First-principles data

Task: estimate the DFT-LDA result for a Te-on-Nb substitution (Te_Nb) in tetragonal yttrium niobate (25% Te doping).
Answer: total spin magnetic moment of the cell 0.995 Bohr magnetons

Task: estimate the r2SCAN+SOC result for the Sn2Ag4La3Ge2(110) surface (C2/m, monoclinic) (6.5-Å-thick slab).
Answer: work function Φ 3.3 eV

Task: estimate the PBEsol+D3(BJ) result for the Ag2GeTe3(010) surface (Cmc21, orthorhombic) (11.4-Å-thick slab).
Answer: theoretical minimum direct energy gap 0.440 eV

Task: estimate the BLYP result for a neutral native O interstitial (O_i) in RuTiBa2O6 (I4/mmm, tetragonal) (30-atom cell, μi = μi(pure element)) (remark: doubtful: it includes the strain energy of another functional's geometry).
Answer: energy of formation 2.8 eV

Q: What does r2SCAN meta-GGA give for CuLaMgAsP (Cm, monoclinic)?
A: The mean bond length at the P site for 4-fold coordination is 2.532 Å and the mean bond length at the As site for 4-fold coordination is 2.595 Å.

Q: What does DFT (PBEsol) give for SrSbAsO6 (P312, trigonal) (remark: doubtful)?
A: The orientationally averaged effective hole mass (harmonic average) is 4.158 m_0.

Q: What does DFT (PBEsol) give for CaCo4In6 (I-42m)?
A: The B0 is 89 GPa.

Task: estimate the r2SCAN meta-GGA result for the (001) surface of RuAl12 (Im-3) (3.7 Å film) (remark: doubtful).
Answer: mean density of states in a window of roughly ±0.2 eV centred on EF 0.422 states/eV per atom

Task: estimate the r2SCAN meta-GGA result for a Zr-on-Ta substitution (Zr_Ta) in Ni2TaMg (P4/mmm, tetragonal) (1-in-8 replacement).
Answer: lattice constant a 3.091 Å, lattice constant c 6.253 Å, average distance from the dopant site to its 8 nearest neighbors 2.630 Å and relative change in volume per atom 0.899 %

Q: What does PET-OMAD-S (machine-learned potential) give for a Pb-on-In substitution (Pb_In) in CsCl-type InRh (Pm-3m, cubic) (1-in-16 replacement)?
A: The ΔE_sub is 1.2 eV.

Task: estimate the optB86b-vdW result for SrPt2Zn3 (P6/mmm).
Answer: mean density of states in a window of roughly ±0.4 eV centred on EF 0.367 states/eV per atom

Task: estimate the N12 result for Sn4Rh2LaCa (P-1, triclinic) (remark: doubtful: it includes the strain energy of another functional's geometry).
Answer: formation energy -0.8 eV/atom